Crystal  Space group  System  Functional  Remark  Result
TiO2 in the anatase structure  -  (001) film strained 50% of the way to the lattice of SrRuO3, space group I41/amd, the ideal anatase cell's axes a ≤ b, single domain at 0 K and fixed strain  PBEsol  the same calculation in r2SCAN+rVV10 missed its lab check  effective dielectric constant perpendicular to the film plane over a ±1 MV/cm field range 28.5; P(1 MV/cm) − P(0) along the film normal 2.43 μC/cm²; energy-storage density W at 1 MV/cm normal to the film 1.21 J/cm³
Pt  Fm-3m  cleavage fracture on (110) planes, with a stepped cut in a cell of 2.79 × 7.88 Å  r²SCAN  not checked against measurements; a lower, probably false magnetic state was set aside  relaxed cleavage energy (sum over both faces, most stable structure found in r2SCAN) 3.80 J/m2
La-doped rutile TiO2 with 2 La replacing Ti and 1 O vacancy per 12 formula units  -  lowest arrangement found, stress-free, space group P1  DD-PBE0 on r2SCAN+rVV10 geometries  not checked against measurements; the rutile cell is probably only metastable; the rutile cell is partly reconstructed; the rutile cell can't hold a distortion that may lower it  calculated band gap E_g 3.9 eV
the gas-phase dissociation OsOF2 → OsOF + F  -  -  PBE0-D3(BJ)//ωB97X-D3(BJ)  not checked against measurements  D_0 4.77 eV
a-InZnO (In:Zn = 5:1)  -  O atom (bonded to 3 In and 1 Zn; 2.84 Å from the defect) at interstitial H (charge -1; as H on metal; nearest metals In at 1.9 Å, In at 2.3 Å, Zn at 2.6 Å, Zn at 2.9 Å and In at 3.2 Å)  LAK on r2SCAN geometries  such values missed their lab check; a learned potential made the glass; usually not the lowest form at this charge  C_Q(¹⁷O) -2.37 MHz
WHF + F⁻ channel of DEA to gaseous WHF2  -  -  B2GP-PLYP-D3(BJ)//ωB97X-D3(BJ)  not checked against measurements; a ground state's spin is unsure  E_th (thermochemical, 0 K) 2.55 eV
near-interfacial regular In-O bond in model 2 of the amorphous SiO2/InGaZnO4 stack, both layers being amorphous  -  0.2 Å into the amorphous SiO2 from interface 2, total charge 0, reaction: In-O + H2O → In-OH + H-O  r²SCAN  one path at one site in one model; the bonds that change differ from those named; the reactants have a lower arrangement; not checked against measurements  energy barrier from the initial state to the transition state 0.73 eV; reaction energy (negative = exothermic) 0.20 eV
wurtzite GaN  -  Al–H defect pair (Al_Ga–H_i), charge -1, Cs symmetry, local vibrational mode: the 5th highest of 6, in a phonon gap  r²SCAN  -  fractional contribution of the defect's aluminum atom to the kinetic energy of the mode 0.48; mode kinetic energy fraction on N at 1.92 Å from the defect Al atom (higher value of 2 such neighbors) 0.10; squared amplitude of the normalized mass-weighted eigenvector on a nearby Ga atom (larger value of 2 such atoms) 0.07; normalised kinetic energy distribution (KED) weight of the Ga atom contributing less to the mode out of 2 nearby 0.07; fraction of the mode's kinetic energy on a Ga atom 1.84 Å from the defect's H atom 0.04; fraction of the mode's kinetic energy on an N atom 1.92 Å from the defect's Al (smaller fraction of 2 such atoms) 0.02
aqueous NH2OH + Zr(OH)3(OZr(OH)3) reaction that gives Zr(OH)3(ONH2) + Zr(OH)4  -  undissociated molecules at 1 mol/L in pure water, no explicit solvent  PBE0-D3(BJ)/SMD//B3LYP-D4  checked against only a few measurements  ΔG_rxn at 25 °C -12.8 kJ/mol
O(2×1)/Mo(110) with threefold-hollow adsorption at θ_O = 0.5  -  intact adsorbed W(CO)6, coverage 0.89 per nm²  r2SCAN on r2SCAN+rVV10 geometries  at best metastable, as a reacted form is lower  work function of the adsorbate-covered surface 5.19 eV
fluorine-doped β-Ga2O3 (C2/m) at a doping level of 6.3×10²⁰ cm⁻³ (1.11% of the oxygen sites)  -  periodic array of neutral dopants, site beside 3 Ga (1 of them tetrahedral), at the undoped r2SCAN lattice, site symmetry m, no spin-orbit coupling  r²SCAN  not checked against measurements; another form is close in energy, and other methods may prefer it  E_F − E_C 0.835 eV
gas-phase reaction GeCl3(Me-amd) → GeCl2(Me-amd) + Cl  -  Me-amd: N,N'-dimethylacetamidinato  a collision-limit estimate on ωB97M(2)//PBE0-D3(BJ)  not checked against measurements  log10 of an upper bound on the high-pressure rate constant in s⁻¹ at 200 °C -23.3; log10 of an upper bound on the high-pressure rate constant in s⁻¹ at 300 °C -16.2; log10 of an upper bound on the high-pressure rate constant in s⁻¹ at 400 °C -11.2
AlN  P63mc  recoiling Al atom, wurtzite structure, bonded to 4 N, 192-atom cell at 0 K, kicked along [0.78 0.11 -0.89 -1], 52° from pointing at a bonded neighbour, on a line that passes 1.0 Å from the Al atom 4.2 Å ahead, one trajectory after a recoil of 42.8 eV  r²SCAN  not checked against measurements  trajectory's peak potential energy above that of the defect-free crystal 32.76 eV
Si(100)-(2×1), with one OH and one H on each dimer, and every OH on the same side of the row  -  surface Si atom (bonded to 3 Si, and to O of the adsorbate; 1.5 Å below the adsorbate-free surface's top heavy atom) beside reacted acetone (turned into C3H7O (with H from the slab, on Si)), coverage 0.85 per nm²  HSE06 ΔSCF on r2SCAN+rVV10 geometries  other products may be lower  binding energy E_b of the silicon 2p3/2 level with respect to the vacuum level of the surface without adsorbates (calibrated to one measured line) 104.42 eV; Si 2p3/2 BE shift from the substrate signal 0.74 eV
freestanding Hf0.5Zr0.5O2 membrane with (100) faces and 6 cation layers, derived from the monoclinic P21/c polymorph  -  Hf and Zr in alternate planes, with 2 NH3 taken up on each face per 27 Å² cell  r2SCAN+rVV10  not checked against measurements  average cation Bader charge in cation layer 1 from the surface (averaged over both surfaces) 2.60 e; average cation Bader charge in cation layer 2 from the surface (averaged over both surfaces) 2.66 e; average cation Bader charge in cation layer 3 from the surface (averaged over both surfaces) 2.66 e
tetragonal BaO3Ti  P4mm  Al-for-Ti substitution  DD-RSH-CAM  the perfect host is probably unstable at 0 K  distance between Al and its nearest neighbor O in the +1 charge state 1.79 Å; Al off-site displacement, q = +1 0.50 Å; distance between Al and its nearest neighbor O in the -1 charge state 1.86 Å; Al off-site displacement, q = -1 0.03 Å
amorphous multicomponent oxide with In, Ga and Zn cations in a mole ratio of 1:1:2  -  O atom (bonded to 1 In and 2 Zn; 3.50 Å from the defect) at an O vacancy (charge 0; the missing O was bonded to 1 In and 3 Zn; nearest metals In at 1.6 Å, Zn at 1.8 Å, Zn at 2.3 Å, Zn at 2.4 Å and Ga at 3.6 Å)  LAK on r2SCAN geometries  such values missed their lab check; a learned potential made the glass  C_Q(¹⁷O) 3.92 MHz
amorphous In-Ga-Zn oxide (In:Ga:Zn = 3:2:1)  -  O atom (bonded to 2 In and 2 Ga; 3.33 Å from the defect) at interstitial H (charge -1; as a hydroxyl; nearest metals Ga at 2.3 Å, Zn at 2.5 Å, Ga at 2.6 Å, In at 2.8 Å and In at 2.8 Å)  LAK on r2SCAN geometries  such values missed their lab check; a learned potential made the glass; metals trap two of the electrons, and in HSE06 such forms are almost never as stable as charge +1; includes a lasting rearrangement of the glass  C_Q(¹⁷O) -2.38 MHz
free-standing brookite TiO2(100) slab with 6 cation layers  -  indexed on a 9.2 × 5.4 × 5.1 Å cell, with 1 × (O replaced by NH) on each face per 28 Å² cell  r2SCAN on r2SCAN+rVV10 geometries  not checked against measurements; these methods wrongly put other TiO2 phases below rutile  energy relative to the bulk rutile (P42/mnm) phase and free NH3 and H2O at 0 K 504.9 meV per cation; total energy of the uncleaved crystal relative to that of bulk rutile (space group P42/mnm) -28.7 meV per cation
wurtzite OZn  -  Cu–H defect pair (Cu_Zn–H_i), charge +1, spin 1/2, about Cs symmetry, nucleus: Cu with 3 O at 1.84 to 1.90 Å and 1 H at 1.99 Å, part of the defect and with the most spin  DD-PBE0 on HSE06 geometries  -  local spin population from Voronoi analysis 0.701 electrons
gaseous Fe(OAc)2⁺  -  cation of: bis(acetato)iron  ωB97M-V//ωB97X-D3(BJ)  -  multiplicity of the most stable spin state 6
antipolar orthorhombic (Pbca) HfO2 with Sc on 6.25% of the cation sites and compensating vacancies on 1.56% of the O sites  -  clamped to the polar phase's (001) plane at -3% biaxial strain, in its own lowest orientation, one quasi-random Hf30Sc2O63 cell  LDA  not checked against measurements  total energy difference with respect to the Pca2_1 ferroelectric film -90.4 meV per formula unit
bixbyite In2O3  -  Na_i diffusion, path: the lowest for long-range travel, charge +1  PBEsol  not checked against measurements  migration energy barrier 1.13 eV
interstitial H at the coincidence interface of Si-terminated CoSi2(111) with β-Si3N4(0001)  -  one solute atom per 0.49 nm², matched at 4:1 surface cells, rotated by 0°, Si3N4 strained by -1.2% and -1.2%  RPBE  not checked against measurements; an idealized interface, with no sites tried inside the Si3N4  minimum segregation energy over all sites, referenced to an interstitial site in bulk CoSi2 (negative = attractive) -1.31 eV
the reaction Co(PF3)3* → Co(PF3)2* + PF3* on Si-terminated CoSi2(111)  -  -  rev-vdW-DF2  this method puts whole depositions too far uphill  energy change of the surface reaction, each species adsorbed on its own -1.08 eV
transformation of H2O2 plus GeHF2(GeH3) into H2O plus GeHF2(OGeH3) under aqueous conditions  -  undissociated molecules at 1 mol/L in pure water, no explicit solvent  DLPNO-CCSD(T)/CBS//B3LYP-D4 plus ωB97M-V/SMD solvation  checked against only a few measurements  ΔG_rxn at 25 °C -376.0 kJ/mol
Si-Si bond breaking by a pair of HF molecules in water for silicon modeled as a Si(OH)3-SiH3 cluster  -  3 further explicit waters, etchant at 1 mol/L, its parts already together, associative path  DLPNO-CCSD(T)/CBS//B3LYP-D4 plus ωB97M-V/SMD solvation  this method missed its lab check; the change with temperature is unreliable  common logarithm of the transition-state theory (TST) rate per bond per second with 1 molar pre-associated etchant at 80 °C -1.6
amorphous InGaZnO4 generated with a cooling rate of 270 K/ps  -  Ga atom (neighbours O at 1.77, 1.85, 1.89 and 1.91 Å; nearest metal Ga at 2.98 Å; 2.09 Å from the defect) at an O vacancy (charge +2; the missing O was bonded to 1 In and 2 Ga; nearest metals Ga at 1.6 Å, Ga at 2.1 Å, In at 2.3 Å, In at 3.3 Å and Zn at 3.6 Å)  HSE06 ΔSCF on r2SCAN geometries  not checked against measurements; a learned potential made the glass; includes a lasting rearrangement of the glass; without the cell's charged background, about 0.2 eV higher per unit of positive charge  ΔBE(Ga 2p) relative to the Ga mean in the defect-free film 0.34 eV
MoO2I2 + N2H4 → MoO2(NH2NH)I + HI protolysis transition state in the gas phase  -  singlet path, step 2 of 2  ωB97X-D3(BJ)  -  H-I bond distance (bond that forms during the reaction) 1.78 Å; Mayer bond order of the H–I bond formed in the reaction 0.74
an extra La atom in hydrogenated amorphous silicon carbonitride (SiCN:H) with 39% H  -  charge +2, mean over cells' lowest sites  r²SCAN  the glass is a bond-switching model  Bader charge of La 1.69 e; total magnetic moment 1 μ_B
gas-phase dissociation BMe2(AsH3) → BMe(AsH3) + CH3  -  -  B2GP-PLYP-D3(BJ)//ωB97X-D3(BJ)  not checked against measurements; a ground state's spin is unsure; the neutral has a lower form  D_0 3.63 eV
the gas-phase reaction SnF4(NH2Me) → SnF4 + MeNH2  -  -  a collision-limit estimate on CCSD(T)//PBE0-D3(BJ)  not checked against measurements  log10 of an upper bound on the high-pressure rate constant in s⁻¹ at 200 °C 3.4; log10 of an upper bound on the high-pressure rate constant in s⁻¹ at 300 °C 5.9; log10 of an upper bound on the high-pressure rate constant in s⁻¹ at 400 °C 7.6